[MACE-MPA-0 (machine-learned potential)] ilmenite-type cadmium titanate, (0001)-plane biaxial strain: +1%: E(ε) − E(0) = 2.314 meV atom⁻¹, direction-averaged in-plane stress σ_ip (positive for tension) = 2.995 GPa
[PBE] WRuO4 (Cmmm, no. 65), (010)-plane biaxial strain: -3% (remark: doubtful): E(ε) − E(0) = 43.75 meV atom⁻¹